Calculated properties

| Compound | Symmetry | Case | Functional | Remark | net spin magnetisation per cell [μ_B] | Maximum spin magnetic moment on a single atom [μ_B] |
|---|---|---|---|---|---|---|
| TiSiO4 | F-43m | neutral Si vacancy, 24-atom cell | PBE | - | 4 | 0.694 |
| HfO₈Ti₃ | Pm | P_O center (site 5 of 8), 1 in 16 | PBE | - | 1 | 0.765 |
| HfZrO4 | P-4m2 | N substituting for O (10-fold site), 6.25% N | PBE | - | 1 | 0.505 |
| Ga₄SSe₂Te | P3m1 | I_S center, 1 in 4 | r2SCANh | doubtful | 0.500 | 0.024 |
| SSeW | P1̄ | Bi_Se center (site 1 of 2), 1 in 8 | rev-vdW-DF2 | doubtful: the moment doesn't fit the electron count, so bands are partly filled on this k-mesh | 0.725 | 0.153 |
| Mo₂S₇TeW₂ | P3m1 | Sb_W center (next to 6 S), 1 in 6 | PBE+D3(BJ) | doubtful | 0.099 | 0.031 |
| O₈Si₃Sn | Cmmm | v_Si⁰ center (site 2 of 2), 24-atom cell | PBEsol | doubtful: the cell isn't fully relaxed | 2.315 | 0.540 |
| AlAs | I4̄m2 | v_Al⁰ center, under -1% of biaxial strain in the (001) plane, 32-atom cell | LDA | doubtful | 0.446 | 0.063 |